When a 5-layer stack of MoS2 in AbA CaC BcB CaC AcA stacking (site letters run upward through the stack, cations lowercase and anions uppercase) is calculated with HSE06 on r2SCAN+rVV10 geometries (remark: not checked against measurements), the energy of the valence band top at the Gamma point measured from the vacuum level above is -5.768 eV, the VBM weight on layer 1 from the bottom is 9 %, the VBM weight on layer 2 from the bottom is 31 %, the VBM weight on layer 3 from the bottom is 33 %, the VBM weight on layer 4 from the bottom is 22 % and the VBM weight on layer 5 from the bottom is 4 %. When a 3-layer stack of InSe in AbbA CaaC AbbA stacking (site letters run upward through the stack, cations lowercase and anions uppercase) is calculated with r2SCAN+rVV10 (remark: not checked against measurements), the valence band edge Ev relative to the upper vacuum level (at fractional position 0.11 along the line from Γ to K) is -5.794 eV, the VBM weight on layer 1 from the bottom is 26 %, the VBM weight on layer 2 from the bottom is 48 %, the VBM weight on layer 3 from the bottom is 26 %, the Γ-point CB edge position vs. top vacuum level is -4.497 eV and the CBM weight on layer 1 from the bottom is 31 %. When a bilayer of α-In2Se3 (fourfold side up) on α-In2Se3 (fourfold side down) in AbBcA CaBbC stacking (site letters run upward through the stack, cations lowercase and anions uppercase) is calculated with r2SCAN+rVV10 (remark: not checked against measurements), the VB maximum at 0.30 of the Γ-to-M segment (upper vacuum level set to zero) is -5.297 eV, the VBM weight on layer 1 from the bottom is 50 %, the VBM weight on layer 2 from the bottom is 50 %, the Γ-point CB edge position vs. top vacuum level is -4.276 eV, the CBM weight on layer 1 from the bottom is 50 % and the CBM weight on layer 2 from the bottom is 50 %. When a 5-layer stack of BN in Ab Bc Ca Bc Ab stacking (site letters run upward through the stack, cations lowercase and anions uppercase) is calculated with optB86b-vdW (remark: not checked against measurements), the valence band maximum with respect to the top-surface vacuum level is -6.008 eV and the vacuum-aligned CBM (top-side vacuum reference) is -1.889 eV.